Calculated properties

| crystal | space group | case | method | result |
|---|---|---|---|---|
| HfCuIn | P63/mmc | - | WC | density of electronic states g(E) within roughly 0.2 eV on either side of the Fermi level 0.768 states/eV per atom |
| ordered Hf₀.₅Zr₀.₅S₂ | P2/m, No. 10 | -2% [010] uniaxial strain | r2SCAN+D3(BJ) | volume 22.5 A^3/atom |